Simulation summary

a-InGaO (In:Ga = 1:1), Ga atom (bonded to 5 O at 1.85 to 2.07 Å), defect-free, melt-quenched sample 8 | HSE06 on r2SCAN geometries (remark: such values missed their lab check; a learned potential made the glass) | ⁷¹Ga NMR quadrupolar coupling parameter C_Q -13.4 MHz
a-GaZnO (Ga:Zn = 5:1), Ga atom (bonded to 4 O; 2.79 Å from the defect) at an O vacancy holding two H (charge +2; as one H on metal and a hydroxyl; the missing O was bonded to 3 Ga; nearest metals Ga at 1.9 Å, Ga at 2.0 Å, Ga at 2.1 Å, Zn at 3.0 Å and Ga at 3.1 Å) | HSE06 on r2SCAN geometries (remark: such values missed their lab check; a learned potential made the glass) | ⁷¹Ga NMR quadrupolar coupling parameter C_Q 14.7 MHz
amorphous In-Ga-Zn oxide (In:Ga:Zn = 1:3:6), Ga atom (bonded to 5 O; 3.55 Å from the defect) at interstitial H (charge -1; as H on metal; nearest metals Zn at 1.6 Å, In at 2.2 Å, Zn at 2.6 Å, Ga at 2.7 Å and Ga at 3.1 Å) | HSE06 on r2SCAN geometries (remark: such values missed their lab check; a learned potential made the glass; usually not the lowest form at this charge; includes a lasting rearrangement of the glass) | ⁷¹Ga NMR quadrupolar coupling parameter C_Q 15.0 MHz
In-Ga-Zn oxide (amorphous, 1:4:1 metal atomic ratio), Ga atom (bonded to 5 O; 2.72 Å from the defect) at interstitial H (charge +1; as a hydroxyl; nearest metals Ga at 2.4 Å, Ga at 2.4 Å, Ga at 2.7 Å, In at 3.1 Å and Ga at 3.1 Å) | r2SCAN (remark: such values missed their lab check; a learned potential made the glass) | ⁷¹Ga NMR quadrupolar coupling parameter C_Q -9.3 MHz | asymmetry parameter of the nuclear quadrupole interaction 0.10
amorphous Ga-Zn oxide (Ga:Zn = 1:1), Ga atom (with a share of the trapped electrons; neighbours O at 1.82, 1.90 and 2.00 Å; nearest metal Zn at 2.39 Å; 1.39 Å from the defect) at an O vacancy (charge 0; the missing O was bonded to 2 Ga and 1 Zn; nearest metals Ga at 1.4 Å, Zn at 1.8 Å, Ga at 2.0 Å, Zn at 3.1 Å and Zn at 3.2 Å) | LAK on r2SCAN geometries (remark: such values missed their lab check; a learned potential made the glass) | ⁷¹Ga NMR quadrupolar coupling parameter C_Q -34.1 MHz | asymmetry parameter of the nuclear quadrupole interaction 0.46
a-InGaO (In:Ga = 1:2), Ga atom (bonded to 6 O at 1.95 to 2.22 Å), defect-free, melt-quenched sample 7 | HSE06 on r2SCAN geometries (remark: such values missed their lab check; a learned potential made the glass) | ⁷¹Ga NMR quadrupolar coupling parameter C_Q 11.8 MHz
a-GaZnO (Ga:Zn = 2:1), Ga atom (bonded to 4 O; 2.81 Å from the defect) at an O vacancy holding two H (charge 0; as two H on metals; the missing O was bonded to 2 Ga and 1 Zn; nearest metals Ga at 1.7 Å, Zn at 1.8 Å, Ga at 2.1 Å, Ga at 3.0 Å and Ga at 3.3 Å) | r2SCAN (remark: such values missed their lab check; a learned potential made the glass; the sign means little, as η is near 1) | ⁷¹Ga NMR quadrupolar coupling parameter C_Q 15.1 MHz | asymmetry parameter of the nuclear quadrupole interaction 0.90
In-Ga-Zn oxide (amorphous, 4:1:1 metal atomic ratio), Ga atom (bonded to 4 O; 3.99 Å from the defect) at an O vacancy holding one H (charge +1; as H on metal; the missing O was bonded to 4 In; nearest metals In at 2.1 Å, In at 2.3 Å, In at 2.5 Å, In at 2.6 Å and Ga at 3.3 Å) | HSE06 on r2SCAN geometries (remark: such values missed their lab check; a learned potential made the glass; the sign means little, as η is near 1) | ⁷¹Ga NMR quadrupolar coupling parameter C_Q -7.6 MHz
a-InGaO (In:Ga = 2:1), Ga atom (neighbours O at 1.82, 1.82, 1.89 and 1.89 Å; nearest metal In at 3.14 Å; 2.32 Å from the defect) at interstitial H (charge +1; as a hydroxyl; nearest metals Ga at 2.3 Å, In at 2.4 Å, Ga at 2.6 Å, In at 3.0 Å and In at 3.4 Å) | r2SCAN (remark: such values missed their lab check; a learned potential made the glass) | ⁷¹Ga NMR quadrupolar coupling parameter C_Q -20.4 MHz | asymmetry parameter of the nuclear quadrupole interaction 0.17
InGaZnO₄ (amorphous, quench rate = 3 K/ps), Ga atom (bonded to 5 O; to 4 O without the defect; 2.34 Å from the defect) at interstitial H (charge +1; as a hydroxyl; nearest metals Ga at 2.3 Å, Ga at 2.6 Å, In at 2.8 Å, Zn at 2.9 Å and In at 3.0 Å) | HSE06 on r2SCAN geometries (remark: such values missed their lab check; a learned potential made the glass; includes a lasting rearrangement of the glass) | ⁷¹Ga NMR quadrupolar coupling parameter C_Q -19.2 MHz
a-InGaO (In:Ga = 1:5), Ga atom (bonded to 5 O at 1.89 to 1.97 Å), defect-free, melt-quenched sample 4 | r2SCAN (remark: such values missed their lab check; a learned potential made the glass) | ⁷¹Ga NMR quadrupolar coupling parameter C_Q 19.7 MHz | asymmetry parameter of the nuclear quadrupole interaction 0.56
In-Ga-Zn oxide (amorphous, 2:3:1 metal atomic ratio), Ga atom (bonded to 5 O at 1.86 to 2.02 Å), defect-free, melt-quenched sample 4 | r2SCAN (remark: such values missed their lab check; a learned potential made the glass) | ⁷¹Ga NMR quadrupolar coupling parameter C_Q 8.8 MHz | asymmetry parameter of the nuclear quadrupole interaction 0.44
In-Ga-Zn oxide (amorphous, 3:2:1 metal atomic ratio), Ga atom (bonded to 4 O; 3.31 Å from the defect) at an O vacancy holding one H (charge -1; as H on metal; the missing O was bonded to 2 In, 1 Ga and 1 Zn; nearest metals Ga at 1.9 Å, Zn at 2.1 Å, In at 2.2 Å, In at 2.4 Å and In at 3.6 Å) | HSE06 on r2SCAN geometries (remark: such values missed their lab check; a learned potential made the glass; it may ionize in a larger cell; metals trap two of the electrons, and in HSE06 such forms are almost never as stable as charge +1) | ⁷¹Ga NMR quadrupolar coupling parameter C_Q 16.8 MHz
amorphous Ga-Zn oxide (Ga:Zn = 1:2), Ga atom (bonded to 4 O; 3.02 Å from the defect) at an O vacancy (charge +2; the missing O was bonded to 1 Ga and 2 Zn; nearest metals Ga at 1.9 Å, Zn at 2.6 Å, Zn at 3.0 Å, Ga at 3.0 Å and Zn at 3.6 Å) | HSE06 on r2SCAN geometries (remark: such values missed their lab check; a learned potential made the glass) | ⁷¹Ga NMR quadrupolar coupling parameter C_Q 19.3 MHz
amorphous Ga2O3, Ga atom (bonded to 5 O at 1.84 to 2.24 Å), defect-free, quenched sample 5 | r2SCAN (remark: such values missed their lab check; a learned potential made the glass) | ⁷¹Ga NMR quadrupolar coupling parameter C_Q -19.0 MHz | asymmetry parameter of the nuclear quadrupole interaction 0.08
amorphous In-Ga-Zn oxide (In:Ga:Zn = 1:2:1), Ga atom (bonded to 5 O; to 4 O without the defect; 3.07 Å from the defect) at an O vacancy holding one H (charge +1; as H on metal; the missing O was bonded to 1 In and 2 Ga; nearest metals Ga at 1.8 Å, In at 2.3 Å, Zn at 2.8 Å, Zn at 2.8 Å and Zn at 3.1 Å) | HSE06 on r2SCAN geometries (remark: such values missed their lab check; a learned potential made the glass) | ⁷¹Ga NMR quadrupolar coupling parameter C_Q 19.2 MHz